Pb4Cd2SnTe7 (space group Cm), neutral Cd-on-Pb antisite (site 2 of 4), 42-atom cell, from the pure elements by PET-MAD-S 1.6 (machine-learned potential) -> defect formation energy 0.3 eV
rhombohedral bismuth(III) selenide (space group R-3m, rhombohedral), Ta substitutional on Bi (Ta_Bi), 1 of 14 replaced by DFT-HSE06 (remark: doubtful: the moment doesn't fit the electron count, so bands are partly filled on this k-mesh) -> calculated largest gap near EF 1.032 eV, calculated ε(lowest unoccupied) − ε(highest occupied) 0.000 eV, total spin magnetic moment of the cell 1.5 μB, largest single-site spin moment (m_max) 0.814 μB [experiment: undoped Bi2Se3 (tetradymite, R-3m): band gap = 0.27 eV (298 K)]
AlBGaN3 (space group Cc, monoclinic), neutral Al on the B site (Al_B), 36-atom cell, chemical potentials of the pure elements by DFT-HSE06 -> defect formation energy -0.8 eV
CuF6NaSr (space group P312, trigonal), neutral Sr interstitial (Sr_i), 27-atom simulation cell by DFT-PBEsol -> calculated largest gap near EF 3.269 eV, calculated ε(lowest unoccupied) − ε(highest occupied) 0.105 eV
Ag3Pd (space group P6_3/mmc, hexagonal), neutral Pd on the Ag site (Pd_Ag), 24-atom simulation cell by DFT-PBEsol (remark: doubtful) -> electronic DOS in a window of about ±0.4 eV centered on the Fermi energy 0.332 states/eV per atom
HfS4Sn (space group P2_1/m, monoclinic), atomically thin sheet, 2-layer slab by DFT (LDA) -> VBM depth below vacuum 6.7 eV
B4OsPu (space group Cmmm, orthorhombic) by DFT-PBEsol (remark: not the ground state) -> a 7.326 Å, b 9.385 Å, lattice constant c 3.490 Å, calculated density 13.22 g/cm³, mean nearest-neighbour distance 1.981 Å, average nearest-neighbor distance around Os (CN = 10) 2.322 Å
CuSbSr2 (space group I4/mmm, tetragonal) by DFT-HSE06 -> calculated bandgap energy 0.5 eV
Rh3Ti2Y (101) surface (space group P4/mmm, tetragonal), d_slab = 8.8 Å by DFT-HSE06 -> work function 3.5 eV
Cu2Mo2NiPt6W (space group Amm2, orthorhombic) by OFR2 -> electronic DOS in a window of about ±0.4 eV centered on the Fermi energy 0.825 states/eV per atom
CaN2Ti (100) surface (space group Pmmn, orthorhombic), d_slab = 3.6 Å by optB88-vdW (remark: doubtful: it includes the strain energy of another functional's geometry) -> specific surface energy 1.3 J m⁻²
Al3EuZn (space group F222, orthorhombic) by vdW-DF-cx+U+SOC -> net spin moment 1.4 μB/atom
Mn2FeCo, (11-20) film, about 7 Å thick by DFT-PBEsol (remark: doubtful) -> a 4.204 Å, b 8.084 Å, mean nearest-neighbour distance 2.343 Å, thickness d from the bottommost to the topmost atom 6.579 Å
Ag2BeGeSe4 (space group I-4, tetragonal), Br substitutional on Se (Br_Se), 1 of 16 replaced by r2SCAN+D3(BJ)-ATM -> total spin magnetic moment of the cell 1 μB, largest single-site spin moment (m_max) 0.221 μB
InO4W (space group Cmmm, orthorhombic) by DFT-HSE06 -> electronic DOS in a window of about ±0.2 eV centered on the Fermi energy 0.104 states/eV per atom
AlMoNTi (space group P-3m1, trigonal), neutral Al on the Ti site (Al_Ti), 32-atom cell, chemical potentials of the pure elements by SevenNet-l3i5 (machine-learned potential) -> defect formation energy 1.6 eV
RuSn2 (space group I4/mcm, tetragonal), Ir substitutional on Ru (Ir_Ru), 1 of 8 replaced by DFT-r2SCAN -> electronic DOS in a window of about ±0.4 eV centered on the Fermi energy 0.574 states/eV per atom
Ca2Ni3P4 (space group P-4m2, tetragonal), Co substitutional on Ni (Co_Ni) (site 1 of 3), 1 of 12 replaced by PBEsol+DMFT -> largest lasting magnetic moment of any d shell in the paramagnetic regime 0.297 μB, maximum instantaneous local moment of a d shell 1.394 μB
Ti8Si2C3N (space group Cm) by DFT-HSE06 -> atomic volume 12 Å^3/atom
Al5As2P2Sb (010) surface (space group Cm, monoclinic), d_slab = 6.0 Å by optB86b-vdW (remark: doubtful: it includes the strain energy of another functional's geometry) -> specific surface energy 0.9 J m⁻²
DyIr2Si2 (100) surface (space group I4/mmm, tetragonal), d_slab = 8.1 Å by DFT-PBEsol -> specific surface energy 2.4 J m⁻²
CN3Ti4 (110) surface (space group P2/c, monoclinic), d_slab = 7.6 Å by DFT-HSE06 -> work function 2.6 eV
BiLa3O (space group R-3m, rhombohedral), W substitutional on Bi (W_Bi), 1 of 7 replaced by optPBE-vdW -> electronic DOS in a window of about ±0.4 eV centered on the Fermi energy 0.981 states/eV per atom
AsMnS4, neutral As on the S site (As_S) (next to 1 As and 2 Mn) in a sheet, 36-atom simulation cell by DFT-r2SCAN -> thickness d from the bottommost to the topmost atom 2.873 Å, average nearest-neighbor outward relaxation at the defect site -0.006 Å, max. displacement of host atoms 0.114 Å